When a C atom (bonded to 2 H, O and C) of intact adsorbed EtOH on 0.25 ML O(hcp)/Ru(0001)-(2×2) (0.99 nm⁻² coverage) is calculated with RPBE ΔSCF on r2SCAN+rVV10 geometries (remark: not checked against measurements), the core-level C 1s binding-energy shift (relative to C bonded to 2 H, O and C in gaseous EtOH, after adding the adsorbate-free surface's work function) is -0.84 eV. When a C atom (bonded to 3 H and N; one of 2 alike) of intact adsorbed 1,3-dimethylimidazol-2-ylidene on a-SiO2 with CH3 bonded to surface Si at 4.1 groups/nm² (0.69 nm⁻² coverage) is calculated with r2SCAN ΔSCF on r2SCAN+rVV10 geometries (remark: not checked against measurements; one small patch, and a learned potential made the glass), the core-level C 1s binding-energy shift (relative to C bonded to 3 H and N in gaseous IMe) is -0.46 eV, the initial-state part of the C 1s shift (relative to C bonded to 3 H and N in gaseous IMe) is 0.57 eV and the final-state (screening) part of the C 1s shift (relative to C bonded to 3 H and N in gaseous IMe) is -1.03 eV.